{"formula": "Pb0.233La0.767Te", "sg": "Fm-3m", "case": "random alloy", "xc": "r2SCAN+rVV10", "remark": "The cell didn't keep the structure that is given, since its atoms moved up to 1.5 Å from their sites, so its values are those of a distorted form", "formation energy per atom [eV per atom]": -1.52}